CsCuTe3 in C2/c by hybrid DFT (HSE06) => net magnetic moment μ 0.0 μ_B/atom